Simulation summary

crystal, case, functional, remark, isotropic HFCC for ¹³C [MHz], anisotropic ¹³C HFC A_aniso (A∥ = A_iso + 2A_aniso) [MHz]
4H-SiC, "C self-interstitial (C_{i}), 4H polytype, charge +1, spin 1/2, about C1 symmetry, nucleus: C with 1 C at 1.31 Å and 2 Si at 1.83 to 1.84 Å, part of the defect, 1.31 Å from the atom with the most spin", r2SCAN on HSE06 geometries, in a test radical the isotropic part was over 25% off the all-electron value, 26.7, 29.8